Simulation summary

With SevenNet-0+D3(BJ) (machine-learned potential), we obtain for copper(III) fluoride (C2/m) a mean atomic volume of 12.6 A^3/atom.

Calculations on Mg2Cd3Te5(100) (I-4m2) (slab thickness = 4.6 Å) with DFT (r2SCAN) yield an ionisation energy of 5.83 eV.

Calculations on the Cl(C) defect (site 2 of 5) in silicon carbide (P3m1) (substitution level 1/20) with DFT (LDA) (remark: doubtful) yield a total magnetic moment per cell of 0.066 μ_B and a highest spin moment of any atom of 0.001 μ_B.

With DFT-PBEsol, we obtain for the neutral v(Po) defect (site 2 of 2) in Cs3PoSe (P-6) (supercell size: 30 atoms) (remark: doubtful: the moment doesn't fit the electron count, so bands are partly filled on this k-mesh) a calculated ε(lowest unoccupied) − ε(highest occupied) of 0.000 eV.

Calculations on Ag3Zn2F8 (C2/m) with hybrid DFT (HSE06) (remark: doubtful: it includes the strain energy of another functional's geometry) yield a heat of formation of -1.61 eV atom⁻¹.

Calculations on Zr2NbAg(110) (P4/mmm) (slab thickness = 7.2 Å) with hybrid DFT (HSE06) yield a calculated E_gap of 0.00 eV.

With MACE-MPA-0 (machine-learned potential), we obtain for MnCu3Al6 (P3m1) an elastic stiffness constant C44 of 58.88 GPa, a Poisson's ratio from the Hill-averaged bulk and shear moduli of 0.264, a polycrystalline longitudinal sound velocity of 6.308 km/s, a speed of sound (shear waves, polycrystal) of 3.574 km/s and a Debye temperature from elastic constants of 481.9 K.

Calculations on LaRhPF(101) (P4/nmm) (slab thickness = 10.7 Å) with SG4 yield a WF of 3.76 eV.

With DFT (r2SCAN), we obtain for the neutral v(Ca) defect (11-fold site) in Ca3Mg2Ga4 (C2/m) (supercell size: 27 atoms) a density of states within about 0.4 eV of the Fermi energy of 0.430 states/eV per atom.

Calculations on Rb3SF (Pm-3m) with PET-MAD-S 1.6+D3(BJ) (machine-learned potential) yield a mean atomic volume of 29.1 A^3/atom.

Calculations on the Cl(Te) defect (3-fold site) in SnSb2Te4 (R-3m) (substitution level 1/16) with DFT (LDA) (remark: doubtful: it includes the strain energy of another functional's geometry) yield a substitutional energy of -0.42 eV.

Calculations on the Ga(Si) defect in Pt3Pd3Ge2Si (P-6) (doped with 16.7% gallium) with DFT (r2SCAN) yield an a of 6.533 Å, a unit cell dimension c of 3.682 Å, a doped-site bond distance d_avg, averaged over the 9 nearest neighbours of 2.629 Å and a change in average atomic volume of 0.211 %.

Calculations on A15 Nb3Ga with PET-MAD-S 1.6 (machine-learned potential) yield a heat of formation of -0.25 eV atom⁻¹.

Calculations on the W(Ti) defect in Ti2GaC MAX phase (P63/mmc) (substitution level 1/16) with DFT-PBEsol yield a density of states within about 0.4 eV of the Fermi energy of 0.371 states/eV per atom.

With hybrid DFT (HSE06), we obtain for LaPd2SbP(100) (P4/nmm) (slab thickness = 4.5 Å) a WF of 4.44 eV.

With MS1, we obtain for Sc2W2C3 (P-1) a density of states within about 0.4 eV of the Fermi energy of 0.332 states/eV per atom.

Calculations on Ni substituting for Pd (next to 4 Mg and 8 Pd) in MgCoPd6 (P4/mmm) (1 in 24) with DFT (r2SCAN) yield a density of states within about 0.4 eV of the Fermi energy of 0.825 states/eV per atom, a spin polarisation of the electronic states near the Fermi level of -32.28 %, a total magnetic moment per cell of 14.57 μ_B and a highest spin moment of any atom of 2.233 μ_B.

Calculations on MgNbRuAl(110) (F-43m) (slab thickness = 8.8 Å) with WC yield a calculated E_gap of 0.00 eV.

With EAM (force field), we obtain for Ti2Pt3Cu3 (R32) (remark: without LO-TO splitting) an ω_max(Γ) of 280 cm-1.

With r2SCAN+D3(BJ), we obtain for a nanosheet of InGa3Se4 (P2/m) (N = 2 layers) an effective mass of electrons of 0.16 m0.

Calculations on Ga3NPAs(010) (Imm2) (slab thickness = 3.7 Å) with DFT-PBEsol yield a γ_surf of 0.57 J/m^2.

Calculations on Ge substituting for Al in BiAlB2O6 (C2) (1 in 4) with DFT-PBEsol yield a total magnetic moment per cell of 1 μ_B and a highest spin moment of any atom of 0.178 μ_B.

With GAM, we obtain for LaRhGeO(100) (P4/nmm) (slab thickness = 4.1 Å) (remark: doubtful: the k-mesh, or the interpolation on it, may be too coarse) a density of states within about 0.2 eV of the Fermi energy of 0.113 states/eV per atom.

With r2SCAN+SOC, we obtain for a neutral Pt-on-Ir antisite in IrPt7 (Fm-3m) (32-atom cell, Ir-rich) (remark: doubtful: it includes the strain energy of another functional's geometry) an energy of formation of -0.46 eV.